{"compound": "Si3H8_ads + Br_ads → SiH3SiH2SiH2_ads + HBr_ads on the Si termination of hexagonal MoSi2(10-11)", "method": "harmonic transition-state theory on rev-vdW-DF2", "remark": "this method missed its lab check on barriers; the surface itself rearranges", "log₁₀(k1/s⁻¹), forward step, per site with θ = 1 for each adsorbed reactant, T = 200 °C": -5.6, "log₁₀(k1/s⁻¹), forward step, per site with θ = 1 for each adsorbed reactant, T = 300 °C": -2.5, "log₁₀(k1/s⁻¹), forward step, per site with θ = 1 for each adsorbed reactant, T = 400 °C": -0.3}